First-principles data

HSE06//r²SCAN+rVV10 predicts that the removal of one surface atom as GeH2(g) on Si0.5Ge0.5(100)-2×1 with one H per dimer atom, post-adsorption of 4.9 HF/nm² (simulation cell with a 1.23 nm² cross-section parallel to the surface) (remark: not checked against measurements; a rebuilt layer, which a real surface needn't reach; an upper bound; one random arrangement of the alloy) has a removal energy at the easiest site found, with any ligands taken from the surface of 2.71 eV.

ωB97M-V//ωB97X-D3(BJ) gives ion-pair dissociation of gaseous Si(NH2) into Si⁺ and NH2⁻ by electron impact (remark: not checked against measurements) a thermodynamic threshold (T = 0 K) of 11.66 eV.

r²SCAN+rVV10//PBE0-D3(BJ) gives the gas-phase reaction Si(CH3)3(OC(CH3)(CHC(CH3)(O))) → Si(CH2)(CH3)(OC(CH3)(CHC(CH3)(O))) + CH4 (remark: the same calculation in ωB97M-V missed its lab check on main-group barriers) an activation enthalpy of an individual reaction step at 298 K of 282.5 kJ mol⁻¹.

HSEsol predicts that a Pb(Hf) center in m-HfO2 (lowest-energy configuration for each charge state) (remark: not checked against measurements) has a (2-/0) CTL above the VBM of 3.33 eV, a pressure coefficient of the (0/-2) transition level relative to the valence band maximum of 44 meV/GPa and a rate of change with pressure of EC − ET for the (0/-2) level of -33 meV/GPa.

transition-state theory on HSE06-D3(BJ)//r²SCAN+rVV10 gives the reaction O-H* + IiPr → O* and (IiPr·H)* (IiPr = 1,3-diisopropylimidazol-2-ylidene) on amorphous Al2O3 surface with an OH density of 7.2 nm⁻² (supercell area 2.22 nm², p_gas = 10 Pa) (remark: r2SCAN+rVV10 missed its lab check on sticking probabilities; no saddle was found; one patch of a glass that a learned potential made; the path is probably at a poor site; the slab has a lower form) a log10(r_fwd / s⁻¹) per site at 250 °C, reverse reaction neglected of 4.3.

detailed balance with unit sticking on r²SCAN+rVV10//rev-vdW-DF2 gives Al(CH3CH(CH2)CH3)2(N(CH3)2) adsorbed on Al-terminated Al3Ta(110) (remark: the same calculation in rev-vdW-DF2 missed its lab check on binding energies) a desorption rate constant at 200 °C, log10(k/s⁻¹) of -3.7, a desorption rate constant at 300 °C, log10(k/s⁻¹) of 0.4 and a desorption rate constant at 400 °C, log10(k/s⁻¹) of 3.3.

PBEsol ΔSCF on r²SCAN+rVV10 geometries gives an In atom (bonded to 6 O) of gaseous tris(acetylacetonato)indium (In(acac)3) (isolated molecule) (remark: its lab check passed, but lacked some of these elements; its calibration, in a metal, may not carry over) an In 3d5/2 XPS binding energy on the vacuum scale with single-line experimental calibration of 449.72 eV.

transition-state theory on optB88-vdW//r²SCAN+rVV10 predicts that the reaction [C4H10O3Si]H* + RuO4 → [C4H10O3Si]ORuO2(OH)* at a full inhibitor layer of butyltrihydroxysilane (bound by Si(nBu)(OH)3 + NH2* → SiC4H11O3* + NH3; 3.4 per nm²) on NH2/NH-terminated amorphous Si3N4 (4.3 NH2/nm², 4.3 NH/nm²) (supercell area 1.16 nm², p_gas = 10 Pa) (remark: not checked against measurements; its edge-sharing tetrahedra may be unusually reactive; one patch of a glass that a learned potential made; the slab has a lower form; with estimated vibrations) has a log10 of the net rate per site in s⁻¹ at 150 °C, ignoring competing reactions of -3.7, a log10 of the net rate per site in s⁻¹ at 250 °C, ignoring competing reactions of -2.9 and a log10 of the net rate per site in s⁻¹ at 350 °C, ignoring competing reactions of -3.2.

scalar-relativistic r²SCAN predicts that an isolated system of one neutral beryllium atom and one neutral sulfur atom (lowest electronic state found, head-on collision, vs. center-of-mass energy) (remark: not checked against measurements) has an apsis of the collision at 1 eV of 1.319 Å, an apsis of the collision at 3 eV of 1.262 Å, an apsis of the collision at 10 eV of 1.130 Å, an apsis of the collision at 30 eV of 0.922 Å, an apsis of the collision at 100 eV of 0.633 Å and an apsis of the collision at 300 eV of 0.4327 Å.

harmonic transition-state theory on RPBE//rev-vdW-DF2 predicts that the dissociation of adsorbed H2O into adsorbed OH and H on CH2CHCH2-precovered Mo(110) (2.7 CH2CHCH2 per nm²) (1.12 nm² of surface per periodic cell) has a lg(k_fwd/s⁻¹) at 200 °C of 9.7, a lg(k_fwd/s⁻¹) at 300 °C of 10.1, a lg(k_fwd/s⁻¹) at 400 °C of 10.5 and a log₁₀(k_−1/s⁻¹), reverse step, per site with θ = 1 for each reacting adsorbate, T = 300 °C of 0.1.

r²SCAN with semicore states gives a Zn atom (bonded to 4 O at 1.94 to 2.06 Å) in amorphous oxide with a metal composition of In:Ga:Zn = 1:3:2 (non-defective cell, melt-quench realization 1) (remark: such values missed their lab check; a learned potential made the glass) a ⁶⁷Zn NMR quadrupolar coupling parameter C_Q of 19.2 MHz.

B3LYP-D4/C-PCM gives aqueous-phase scission of the indium–phosphorus bond in In(OH)2(H2O)-PH2 (a molecular model for InP) by the HF2⁻ ion (microsolvated by 3 extra waters, 1 mol/L etchant, metal binds the entering ligand first) (remark: this method missed its lab check; the metal has fewer neighbors than in many solids, so may react far more easily than its film; the metal may hold too few waters; ωB97M-V's barriers on metals are below measured ones) a Gibbs energy change at 25 °C on going from the structure at the foot of the ωB97M-V barrier to the one at its top of 73.1 kJ mol⁻¹.

HSE06 hybrid DFT predicts that the symmetric [010] tilt grain boundary on the (101) plane in rutile TiO2 (remark: not checked against measurements; may depend on the cell's size; a lower structure may exist) has a separation energy of 2.22 J/m^2.

ωB97M-V//ωB97X-D3(BJ) predicts that the gas-phase dissociative ionization e⁻ + SnMe3(NEt2) → SnMe2(NEt2)⁺ + CH3 + 2 e⁻ (remark: not checked against measurements) has a thermodynamic threshold (T = 0 K) of 8.78 eV.

r²SCAN+rVV10 gives the reaction O-H* + Ru(acac)3 → O-Ru(acac)2* + Hacac (Ru(acac)3 = tris(acetylacetonato)ruthenium) on W native oxide, modeled as a-WO3 with 4.1 OH/nm² (cell footprint 1.46 nm²) (remark: an unconfirmed saddle; one patch of a glass that a learned potential made) a Bader charge on the reacting H atom in the transition state of 0.67 e and a Bader charge on the reacting Ru atom in the transition state of 1.70 e.

RPBE//rev-vdW-DF2 gives the reaction NbCp(CO)3* → Nb(CO)3* + (Cp)* on Si-terminated NbSi2(10-12) (remark: this method puts whole depositions too far uphill; the surface itself rearranges) a reaction energy with each species adsorbed separately of -0.01 eV.

r²SCAN+rVV10//rev-vdW-DF2 gives NiCp adsorbed on Al/Ni-terminated NiAl(110) precovered with 3.7 I per nm² (1.64 nm² of surface per periodic cell) (remark: the same calculation in rev-vdW-DF2 missed its lab check on clean surfaces; the clean surface's cell may differ in width) a weakening of adsorption relative to the clean surface (positive if weaker) of -0.11 eV.

r2SCAN meta-GGA predicts that a-InGaZnO4 with interstitial H (charge state +1, present as –OH, cation shell of O: In (2.09 Å), Zn (2.09 Å), In (2.27 Å), second O neighbor of H at 1.67 Å) (remark: a learned potential made the glass; this method's wavenumbers just missed their lab check) has a harmonic O–H stretch wavenumber of 3022 1/cm, a d_O-H of 1.001 Å and a Bader charge on H of 0.62 e.

RPBE predicts that Al_Rh-V_Rh pair in RhAl [Pm-3m, #221] (remark: not checked against measurements) has a binding energy Eb (Rh vacancy and Al on Rh's site, energy cost of separating the pair) of 0.14 eV.

transition-state theory on ωB97M-V//r²SCAN+rVV10 predicts that the ligand transfer F* + BBr3 → Br* + BFBr2, which hands Br to a top Al atom (originally bonded to 5 F) on α-AlF3(01-12) at its fivefold site (1.92 nm² cell) (remark: r2SCAN+rVV10 missed its lab check on barriers; a lower path may exist; the products lie above the transition state) has a lg(k/s⁻¹) at 150 °C, reactant already adsorbed of 7.0, a lg(k/s⁻¹) at 250 °C, reactant already adsorbed of 8.2 and a lg(k/s⁻¹) at 350 °C, reactant already adsorbed of 9.0.

RPBE//rev-vdW-DF2 gives the reaction RuCp(CO)* → Ru(CO)* + (Cp)* on Ru(10-11) (remark: DFT didn't follow the whole path) an ETS − EIS, with the adsorbed reactant as initial state of 1.55 eV.

PBEsol ΔSCF on r²SCAN+rVV10 geometries gives a C atom (in C5H3F6O2; bonded to 3 F and C; one of 2 alike) of reacted hexafluoroacetylacetone (enol) (turned into C5H3F6O2 (with H from the slab, on Si)) on H-terminated Si(100)-(2×1) (one H per dimer atom) (surface coverage 0.85 nm⁻²) (remark: not checked against measurements; other products may be lower) a C 1s core-level shift (CLS) referenced to C in gas-phase hfacH bound to 3 F and C with bond lengths to heavy atoms of 1.34, 1.34, 1.34 and 1.52 Å of -2.11 eV.

ωB97M-V//ωB97X-D3(BJ) predicts that gaseous Fe(C4H6)(CO)⁻ (anion of: (butadiene)(carbonyl)iron) has a ground-state multiplicity of 4.

rev-vdW-DF2 gives Ag grown pseudomorphically on Fe(100) (remark: the same calculation in r2SCAN+rVV10 missed its lab check on wetting) a layer 1 addition energy per atom, relative to the equilibrium bulk metal (negative: wets) of -0.35 eV, a formation energy per atom of monolayer 2 relative to the unstrained bulk metal of -0.01 eV, a formation energy per atom of monolayer 3 relative to the unstrained bulk metal of 0.02 eV, a change in surface energy on adding the first monolayer, relative to the bulk metal of -0.70 J/m^2, an Eb per atom at 1 ML vs. free atoms (positive = bound) of 3.11 eV and a ΔE_bury per atom (first ML beneath one substrate layer) of 1.37 eV.